When a neutral Mn-on-Rh antisite in LaMnRhGe2 (I-4m2) (30-atom cell, from the pure elements) is calculated with r²SCAN (remark: doubtful: it includes the strain energy of another functional's geometry), the defect formation energy is 1.57 eV.
When SrCaAuZn (Amm2, #38) is calculated with r²SCAN, the density of states within about 0.2 eV of the Fermi level is 0.632 states/eV per atom and the mean Fermi velocity is 4.374 10⁵ m/s.
We ran r2SCAN+SOC on Sn substituting for In in Zr5InPb3 (P63/mcm) (1 in 4) and found that its density of states within about 0.4 eV of the Fermi level is 0.620 states/eV per atom.
We ran HSE06 on PtGeTe (Pca21, #29) and found that its computed band gap is 0.34 eV.